DFT results

## gaseous V(NMe2)4⁻, anion of: tetrakis(dimethylamido)vanadium
ωB97M-V//ωB97X-D3(BJ) results
2S+1 (ground state): 3